According to HSE06, O on P's site in zinc-blende GaP [F-43m] (charge 0, spin 1/2, about C3v symmetry, nucleus: P with 4 Ga at 2.36 Å, 5.95 Å from the atom with the most spin, mean of 3 alike) has a Voronoi atomic spin population ρ of 0.016 electrons, an integrated s spin density inside the atomic PAW sphere of 0.003 electrons and an integrated p spin density inside the atomic PAW sphere of 0.007 electrons. At the scalar-relativistic PBE0 level, an isolated O⁰–Ta⁰ atom pair (lowest electronic state found, relative to the separate atoms) (remark: not checked against measurements) shows an interaction energy at a separation of 0.2 Å of 9169.4 eV, an interaction energy at a separation of 0.25 Å of 5601.2 eV, an interaction energy at a separation of 0.3 Å of 3634.2 eV, an interaction energy at a separation of 0.35 Å of 2425.0 eV, an interaction energy at a separation of 0.4 Å of 1664.6 eV and an interaction energy at a separation of 0.45 Å of 1177.8 eV. At the r2SCAN level, chlorine at the asymmetric (10 -6 -4 1)/(8 -6 -2 -9) grain boundary with 70° misorientation in hexagonal close-packed ruthenium (lowest arrangement found, 1.99 solute atoms per nm²) (remark: not checked against measurements; the solute changed the boundary's structure) shows an average segregation energy per solute atom (reference: most stable site in bulk Ru, negative if bound) of -3.44 eV. According to B2GP-PLYP-D3(BJ)//ωB97X-D3(BJ), gaseous Mo(NtBu)2(OH)2 (name: bis(tert-butylimido)dihydroxomolybdenum) (remark: not checked against measurements; spin-contaminated) has an ionisation energy (vertical) of 8.93 eV and an ionization energy (adiabatic) of 8.03 eV. According to HSE06-D3(BJ)//r2SCAN+rVV10, the etch step (*O)3SiBr + HF(g) + H2O(g) → (*O)2SiBrF + *OH + H2O(g) (HF breaking the Si-O back bond, with H2O as the proton's relay) on α-cristobalite SiO2(101) slab terminated by 4.9 single Si–OH groups per nm² of surface (1.63 nm² cell) (remark: r2SCAN+rVV10 missed its lab check on barriers) has a barrier height ΔE‡ above the adsorbed pre-reaction complex of 1.54 eV, an ETS (relative to separated reactants) of 0.23 eV and a back-reaction barrier from an intermediate of 0.38 eV. At the CCSD(T)//PBE0-D3(BJ) level, the gas-phase reaction Se(OEt)2 + NH3 → Se(NH2)(OEt) + EtOH (remark: not checked against measurements) shows a reaction enthalpy at 298 K of -1.2 kJ mol⁻¹. According to PBEsol, monolayer GeS (SnS type) (at -1% biaxial strain, in a form with the polar displacement turned along the zigzag axis, on the polar form's lattice) (remark: not checked against measurements) has an energy relative to the polar phase of 76.40 meV per 4-atom cell. At the r2SCAN+rVV10 level, Gd-doped layered hexagonal Al0.83Sc0.17N (2.08% of cation sites, layers held flat) (stress-free, one quasi-random Al39Sc8GdN48 cell) shows a cell volume per cation of 20.94 Å3 and an axial ratio c/a of 1.255. According to r2SCAN on r2SCAN+rVV10 geometries, an F atom (bonded to W) of intact adsorbed WF6 on pristine Mo(110) (coverage 0.89 per nm²) (remark: partly dissociated, with a bond stretched by over 18%; at best metastable, as a reacted form is lower) has a ground-state Bader charge of F of -0.62 e, a Bader charge of F with the core hole (hole charge included) of 0.02 e and a ΔN_Bader of the adsorbate (core-hole state minus ground state, overestimates charge transfer) of 0.87. At the r2SCAN level, Zn on an interstitial site at the Shockley partial with a 30° angle between Burgers vector and dislocation line in Si [Fd-3m] (Burgers vector 1/6⟨112⟩, line along ⟨110⟩, glide plane (111), core structure: glide set, with its core atoms paired along the line, one defect per 15.4 Å of line) shows a distance between zinc and its closest atom in the bulk, charge +1 of 2.46 Å, a net charge on the zinc atom from Löwdin population analysis, for the bulk defect with total charge +1 of 1.24 e and a Hirshfeld magnetic moment of Zn in the bulk in charge state +1 of 0.15 μB. At the ωB97M-V//ωB97X-D3(BJ) level, the gas-phase dissociation Mn2(CO)10⁺ (rearranged) → Mn(CO)5⁺ + Mn(CO)5 (remark: not checked against measurements; far from the other functionals; the double hybrid and the other functionals disagree) shows a D(0 K) of 1.23 eV. According to r2SCAN, a Ga atom (bonded to 4 O; 3.17 Å from the defect) at interstitial H (charge -1; as a hydroxyl; nearest metals Ga at 2.3 Å, Zn at 2.3 Å, In at 2.6 Å, Ga at 2.8 Å and Ga at 3.0 Å) in non-crystalline In–Ga–Zn oxide with [In]:[Ga]:[Zn] = 1:2:1 (remark: such values missed their lab check; a learned potential made the glass; it may ionize in a larger cell; metals trap two of the electrons, and in HSE06 such forms are almost never as stable as charge +1) has a nuclear quadrupole coupling constant C_Q of ⁷¹Ga of 14.5 MHz and a quadrupole asymmetry parameter η of 0.40. At the LDA level, polar orthorhombic (Pca21) HfO2 with Lu on 6.25% of the cation sites and Ta on 6.25% of the cation sites (stress-free, one quasi-random Hf28Lu2Ta2O64 cell, uniform polarization reversal with the polar and spacer layers swapping roles) (remark: not checked against measurements; another path to the same state is lower) shows an activation barrier for ferroelectric switching of 127.1 meV per formula unit. According to r2SCAN+rVV10, a surface Rh atom (bonded to 9 Rh, and to Cl and Mo of the adsorbate; 0.1 Å above the adsorbate-free surface's top heavy atom) beside intact adsorbed MoO2Cl2 on pristine Rh(111) (coverage 1.01 per nm²) (remark: at best metastable, as a reacted form is lower) has a d_min(Rh–Rh) of 2.67 Å, a d_max(Rh–Rh) of 2.77 Å, a surface–adsorbate Rh–Cl bond length of 2.37 Å and a surface–adsorbate Rh–Mo bond length of 2.63 Å. At the r2SCAN on r2SCAN+rVV10 geometries level, a C atom (bonded to 2 H and C; one of 2 alike) of gaseous 1,3-butadiene (isolated molecule) shows a ground-state Bader charge of C of -0.06 e and a Bader charge of C with the core hole (hole charge included) of -1.21 e. According to rev-vdW-DF2, CHC adsorbed on Si-terminated PtSi(011) (axes b < a < c) has a net QTAIM charge on the adsorbate of -0.77 e, a ΔΦ_ads at an area of 1.58 nm² per adsorbate of -0.24 eV and a maximum harmonic vibrational wavenumber of the adsorbate of 3364 cm⁻¹. According to r2SCAN ΔSCF on r2SCAN+rVV10 geometries, a C atom (bonded to 3 H and C; one of 8 alike) of intact adsorbed Ti(OiPr)4 on β-Si3N4(0001) with 6.0 NH2 and 6.0 NH per nm² (coverage 0.67 per nm²) (remark: its lab check passed, but had no case like this) has a C 1s core ionization energy (relative to the vacuum level of the surface with no adsorbate, calibrated using one experimental peak) of 289.02 eV. According to scalar-relativistic r2SCAN, an isolated Na⁰–Ir⁰ atom pair (lowest electronic state found, relative to the separate atoms) (remark: not checked against measurements) has an interaction energy at a separation of 0.25 Å of 8065.3 eV, an interaction energy at a separation of 0.3 Å of 5141.4 eV, an interaction energy at a separation of 0.35 Å of 3440.1 eV, an interaction energy at a separation of 0.4 Å of 2397.0 eV, an interaction energy at a separation of 0.45 Å of 1715.8 eV and an interaction energy at a separation of 0.5 Å of 1246.1 eV. At the LAK on r2SCAN geometries level, an O atom (bonded to 4 In; 2.73 Å from the defect) at interstitial H (charge -1; as H on metal; nearest metals Zn at 1.7 Å, In at 1.8 Å, In at 3.1 Å, Zn at 3.1 Å and In at 3.3 Å) in amorphous In-Zn-O with In:Zn = 1:1 (remark: such values missed their lab check; a learned potential made the glass; usually not the lowest form at this charge; includes a lasting rearrangement of the glass) shows a C_Q (e²qQ/h) of ¹⁷O of -2.46 MHz. At the PBE0-D3(BJ)//ωB97X-D3(BJ) level, the gas-phase ion-pair formation e⁻ + TiCl3(OSiMe3) → TiCl3⁻ + OSiMe3⁺ (rearranged) + e⁻ (remark: not checked against measurements) shows a thermodynamic threshold energy at 0 K of 8.69 eV. At the HISS level, a C dangling bond back-bonded to three Si atoms near the Al2O3/4H-SiC(0001) interface (1.0 Å into the 4H-SiC from interface 2, the C face, (000-1), of 4H-SiC against Al2O3, total charge +1, reaction: C-H → bare C + H in a nearby bond) (remark: one path at one site in one model; the same calculation in HSE06 missed its lab check) shows an energy of the initial state relative to the neutral passivated site alone and a hole at the valence edge of 4H-SiC of -0.14 eV and an energy of the transition state relative to the neutral passivated site alone and a hole at the valence edge of 4H-SiC of 2.67 eV. According to PBEsol, wurtzite AlN with B on 8.33% of the cation sites, with the dopants filling adjacent basal planes in turn (stress-free, Al44B4N48 cell) has a stiffened longitudinal acoustic velocity along c of 11.01 km s⁻¹. According to RPBE ΔSCF on r2SCAN+rVV10 geometries, a Si atom (in Cl5Si2; bonded to 2 Cl and Si, and to 3 Cu of the surface) of reacted Si2Cl6 (split into Cl5Si2 (on Cu) and Cl (on Cu)) on bare Cu(111) (coverage 1.14 per nm²) (remark: its lab check passed, but had no case like this; other products may be lower) has a Si 2p3/2 core-level binding energy relative to EF (calibrated against one experimental peak) of 100.95 eV. According to PBEsol, orthorhombic Pca2_1 ZrO2 with Gd and Ga on 3.12% and 3.12% of the cation sites and compensating V_O on 1.56% of the O sites (stress-free, one quasi-random Zr30GdGaO63 cell, single domain, axis 1 the long one and 3 along the polarization as counted from fluorite) (remark: not checked against measurements) has a d33 piezoelectric coefficient of -2.0 pm/V, a d31 piezoelectric coefficient of -0.7 pm/V, a d32 piezoelectric coefficient of -3.3 pm/V, a d15 piezoelectric coefficient of -1.5 pm/V, a d24 piezoelectric coefficient of 13.0 pm/V and an effective thin-film piezoelectric constant d33,f, clamped in plane, along c of -3.39 pm/V. At the HSE06 level, a near-interface O vacancy with 2 N substituted for 2 O beside it, for amorphous Al2O3 on amorphous InGa3Zn2O8 (0.3 Å into the amorphous InGa3Zn2O8 from interface 1) (remark: one site in one model; this method missed its lab check) shows an isotropic Zn-67 hyperfine coupling constant of the atom with the largest spin density, charge state -1 of 408.1 MHz. At the rev-vdW-DF2 level, SiIN(C(CH3)(NCH3))(CH3) adsorbed on Ru/Si-terminated CsCl-type RuSi(110) shows an intra-adsorbate Si–I bond length of 2.56 Å. According to r2SCAN, H replacing N (H_N) in Si2ON2 [Cmc2_1] has a d_min(H–Si), q = +2 of 1.66 Å, an off-centre displacement of the H atom at charge +2 of 0.35 Å, a d_min(H–Si), q = 0 of 1.45 Å, an off-centre displacement of the H atom at charge 0 of 1.12 Å, a d_min(H–Si), q = -2 of 1.82 Å and an off-centre displacement of the H atom at charge -2 of 1.31 Å. At the LAK on r2SCAN geometries level, an O atom (bonded to 4 In; 3.93 Å from the defect) at interstitial H (charge +1; as a hydroxyl; nearest metals In at 2.5 Å, In at 2.5 Å, In at 2.7 Å, In at 2.8 Å and In at 2.9 Å) in amorphous-phase In2O3 (remark: such values missed their lab check; a learned potential made the glass) shows a C_Q (e²qQ/h) of ¹⁷O of 1.67 MHz. According to LAK on r2SCAN geometries, an In atom (with a share of the trapped electrons; neighbours O at 2.07, 2.17 and 2.43 Å; nearest metal Zn at 2.87 Å; 2.94 Å from the defect) at an O vacancy holding one H (charge -1; as H on metal; the missing O was bonded to 1 In, 1 Ga and 2 Zn; nearest metals Ga at 1.9 Å, Zn at 2.4 Å, Zn at 2.5 Å, In at 2.9 Å and Ga at 3.4 Å) in a-InGaZnO4 obtained at a quenching rate of 270 K ps⁻¹ (remark: such values missed their lab check, which had only other elements; a learned potential made the glass; it may ionize in a larger cell; metals trap two of the electrons, and in HSE06 such forms are almost never as stable as charge +1) has a quadrupole coupling constant C_Q of ¹¹⁵In of -446 MHz and a quadrupole asymmetry parameter η of 0.81. At the PBEsol level, L10 TiGa shows an a-axis length of 2.7779 Å and a c-axis length of 3.9163 Å. According to r2SCAN+rVV10, V lattice-matched in-plane to an Fe(110) substrate (3 monolayers) has a work function, φ of 5.25 eV, a shortest adlayer–Fe(substrate) interatomic distance, first adlayer of 2.51 Å, a Bader charge per atom in the first layer of 0.24 e, an abs(μ_spin) per atom (Hirshfeld, top layer) of 0.12 μB and a surface-layer d-band centre with respect to the Fermi level of 0.86 eV. According to PBEsol on r2SCAN+rVV10 geometries, a shorted metal-ferroelectric-metal structure of Pca2_1 Hf0.5Zr0.5O2(001) with Ti-terminated TiN(111) as top and bottom electrodes (8 cation planes thick, ordered alloy, rock-salt TiN strained to fit the film, abrupt single-domain model, polarization counted from cubic fluorite, with 1/6 O removed for each outermost cation at its top interface, polarized away from the top interface) (remark: not checked against measurements; the film became distorted at an interface; the reference film became distorted at an interface; includes any change in the interface's reconstruction) has a ΔE vs. stoichiometric interface (ref. O2, 0 K, no correction) of 5.53 eV per O removed.